Formula, Case, Functional, Remark, Vertical transition level for charge -2 to -1 above the VBM of 4H-SiC [eV], Relaxation energy after the vertical transition from charge -2 to -1 [eV], ΔQ (-1/-2) [amu^½ Å]
interstitial C near the interface of SiO2 on 4H-SiC(11-20), "0.9 Å into the 4H-SiC from interface 1, bonded to 1 C + 2 Si at charge +2, bonded to 1 C + 3 Si at charge -2", HSE06, one site in one model; one charge is only metastable; a lower state of another sort isn't counted; not converged with the cell's size; this method missed its lab check; includes rebonding, 2.54, 0.87, 3.9